1. Lu<sub>3</sub>As<sub>2</sub>Bi (P-3m1, #164): DFT (r2SCAN) D(E) averaged from about 0.2 eV below to about 0.2 eV above E<sub>F</sub> 0.178 states/eV per atom, shear modulus (VRH average) 50.79 GPa, Young's modulus (Voigt–Reuss–Hill average) 124.8 GPa, single-crystal elastic constant C11 135.6 GPa, single-crystal elastic constant C12 36.42 GPa, single-crystal elastic constant C13 53.50 GPa